First-principles data

GGA-PBEsol predicts that monoclinic Zr2NbVO8F2 in #8 (remark: doubtful: the cell and its end members may not have kept one structure) has a ΔE_mix vs. C2/m ZrVO4F and C2/m ZrNbO4F of 15.38 meV atom⁻¹.